First-principles data

compound	case	theory	remark	quadrupole coupling C_Q of ¹⁷O [MHz]
amorphous InGaZnO4 (cooled at 3 K/ps)	O atom (bonded to 1 In and 2 Ga at 1.84 to 2.15 Å), defect-free, quenched sample 8	r2SCAN with semicore states	such values missed their lab check; a learned potential made the glass	2.46